Computed values

amorphous InGaZnO4 with a low mass density of 4.75 g cm⁻³, O atom (bonded to 2 Ga and 1 Zn; 3.37 Å from the defect) at an O vacancy holding one H (charge -1; as H on metal; the missing O was bonded to 3 In; nearest metals In at 2.0 Å, In at 2.2 Å, In at 2.3 Å, Ga at 3.2 Å and Zn at 3.6 Å) | LAK on r2SCAN geometries (remark: such values missed their lab check; a learned potential made the glass; it may ionize in a larger cell; metals trap two of the electrons, and in HSE06 such forms are almost never as stable as charge +1) | electric quadrupole coupling constant C_Q of the O-17 nucleus: 5.31 MHz